First-principles data

| Crystal | Space group | Theory | Remark | Result | measured |
|---|---|---|---|---|---|
| Be$_2$Sn$_2$SbP$_3$ | No. 5 | r²SCAN | - | heat of formation -0.19 eV/atom | - |
| AgHf$_2$(PO$_4$)$_3$ (01-12) | No. 167 | r²SCAN | - | γ$_{surf}$ 0.84 J/m2 | - |
| calcium orthovanadate (201) (C2/m) with a platinum(111) (Fm-3m) overlayer | - | r2SCAN+rVV10 with HSE06 band edges | this method failed a lab check: a barrier's change between two metals on one substrate | n-type Schottky barrier height 1.72 eV; p-type Schottky barrier height 3.28 eV | - |
| tantalum disulfide (0001) (P6$_3$/mmc) on a dicalcium germanide (100) (Pnma) substrate | - | r2SCAN+rVV10 | - | shortest film–substrate distance 2.60 Å; interfacial dipole 3.55 eV | - |
| RbLaO$_2$(0001) (R-3m) on a molybdenum ditelluride (0001) (P6$_3$/mmc) substrate | - | r2SCAN+rVV10 | - | work of interfacial separation 0.313 J/m2; shortest film–substrate distance 3.88 Å; interfacial dipole -2.83 eV | - |
| P4/nmm HfSiS(001) on P63/mmc C(0001) | - | r2SCAN+rVV10 | - | work of interfacial separation 0.347 J/m2; shortest film–substrate distance 3.44 Å; contact potential difference V$_{CPD}$ 0.456 eV | - |
| YTa$_2$N$_4$ | No. 62 | r²SCAN | - | modulus of rigidity (G) 142 GPa; Young's modulus 356 GPa | - |
| Ir(111) on Ga2O3(0001) (corundum structure) | - | r2SCAN+rVV10 with HSE06 band edges | - | n-type Schottky barrier height 2.28 eV | Ir on Ga2O3 (β): Schottky barrier for electrons 1.29 eV (n-type, e-beam evaporated contact, ideality factor 1.45, I-V) |
| SiGe(001)–manganese monosilicide interface | - | r2SCAN with HSE06 band edges | - | n-type Schottky barrier height 0.669 eV; p-type Schottky barrier height 0.365 eV | - |
| P63/mmc CuS(0001) on Fm-3m Cu(110), fit 3 | - | r2SCAN+rVV10 | - | work of interfacial separation 2.09 J/m2; shortest film–substrate distance 2.18 Å | - |
| ceria(111) (Fm-3m) on a calcium fluoride (111) (Fm-3m) substrate | - | r2SCAN+rVV10 | - | work of interfacial separation 1.43 J/m2; shortest film–substrate distance 2.41 Å; interfacial dipole 0.0622 eV | - |
| Mo$_3$B$_2$(100) (P4/mbm) on a titanium digermanide (111) (Fddd) substrate | - | r2SCAN+rVV10 | - | work of interfacial separation 3.64 J/m2; shortest film–substrate distance 2.21 Å; contact potential difference V$_{CPD}$ -0.601 eV | - |
| Pm-3m BaZrO3(100) on R-3m Ba3V2O8(0001) | - | r2SCAN+rVV10 with HSE06 band edges | - | ΔE$_v$ (BaZrO$_3$ relative to Ba$_3$V$_2$O$_8$) 1.28 eV; ΔE$_c$ (BaZrO$_3$ relative to Ba$_3$V$_2$O$_8$) 0.617 eV | - |
| Nb$_5$Te$_4$ | No. 87 | r²SCAN | - | heat of formation -0.44 eV/atom | - |
| indium arsenide (110) (F-43m) on a copper gallium sulfide (110) (I-42d) substrate | - | r2SCAN+rVV10 | - | work of interfacial separation 0.526 J/m2; shortest film–substrate distance 2.51 Å; interfacial dipole -0.668 eV | - |
| titanium(10-10) (P6$_3$/mmc) on a tantalum tetratelluride (100) (P4/mcc) substrate | - | r2SCAN+rVV10 | - | work of interfacial separation 2.56 J/m2; shortest film–substrate distance 2.56 Å; contact potential difference V$_{CPD}$ -0.893 eV | - |